r2SCAN meta-GGA run on Zn2GaAl intermetallic in No. 123 finished: Zn 3d PDOS at EF (states/eV/Zn atom) = 0.013, Ga 4s PDOS at EF (states/eV/Ga atom) = 0.093, Ga 4p PDOS at EF (states/eV/Ga atom) = 0.30, Al 3p PDOS at EF (states/eV/Al atom) = 0.26
r2SCAN meta-GGA run on MoCr2Ga intermetallic in No. 131 finished: L* = 78, colour parameter a* = -1, b* value = 1, chroma C* = 1
r2SCAN meta-GGA run on BiSc6Se3S2 in No. 12 finished: interband ε2 at 3 eV = 6.0, interband ε2 at 5 eV = 7.7
r²SCAN+rVV10 run on Sr2InAs2 (strontium indium arsenide) in No. 36 finished: Sr 4d PDOS at EF (states/eV/Sr atom) = 0.16, In 5s PDOS at EF (states/eV/In atom) = 0.19, In 5p PDOS at EF (states/eV/In atom) = 0.20, As 4s PDOS at EF (states/eV/As atom) = 0.023, As 4p PDOS at EF (states/eV/As atom) = 0.20
r²SCAN+U run on BaCoF4 in Cc finished: elastic stiffness C44 = 17.6 GPa, elastic stiffness C55 = 40.4 GPa, elastic stiffness C66 = 27.4 GPa, elastic stiffness C15 = 0.5 GPa, elastic stiffness C25 = -0.8 GPa, elastic stiffness C35 = -0.1 GPa
HSE06 hybrid DFT run on BaMnF5 (barium manganese fluoride) in No. 19 finished: calculated direct gap Eg^dir = 3.74 eV
r2SCAN meta-GGA run on La3ScIr8 intermetallic in No. 160 finished: average volume per atom = 18.5 Å³/atom
HSE06 hybrid DFT run on Ce2NSCl2 in No. 26 finished: calculated band-gap energy = 0.42 eV
HSE06 hybrid DFT run on RbScGeBr6 in P312 finished: calculated band-gap energy = 3.79 eV
r2SCAN meta-GGA run on La3Ru2Pd2Ge4 (lanthanum ruthenium palladium germanide) in No. 71 finished: magnitude of the Pd quadrupole coupling constant = 258 MHz, highest-frequency Pd NQR line = 77.4 MHz
r2SCAN meta-GGA run on NiRh4Ga3 in Pmmm finished: nearest-neighbour Rh–Ga distance = 2.53 Å, nearest-neighbour Ni–Rh distance = 2.58 Å
r2SCAN meta-GGA run on RhCuGe2 (rhodium copper germanide) in No. 26 finished: average volume per atom = 14.9 Å³/atom
r2SCAN meta-GGA run on RbNa2SbO4 in I-42m finished: nearest-neighbour Sb–O distance = 1.89 Å, nearest-neighbour Na–O distance = 2.33 Å, nearest-neighbour Rb–O distance = 2.87 Å
r2SCAN meta-GGA run on NiCrN2 (nickel chromium nitride) in No. 122 finished: average interband dielectric loss factor ε″ over the 800–2500 nm band = 24
r2SCAN meta-GGA run on Zr4CoBi intermetallic in No. 11 finished: average volume per atom = 22.2 Å³/atom
r²SCAN shifted to the HSE06 gap run on Bi2TiO5 (bismuth titanium oxide) in No. 62 finished: direct-transition absorption onset at α = 1 × 10⁴ cm⁻¹ = 4.10 eV, calculated blueshift of the absorption onset from the bandgap = 0.35 eV, direct-transition absorption onset at α = 10 × 10⁴ cm⁻¹ = 4.21 eV, direct contribution to the absorption coefficient at 589 nm = 0.00 per μm, photovoltaic efficiency limit of a 0.5 μm film from direct optical transitions = 0.0 %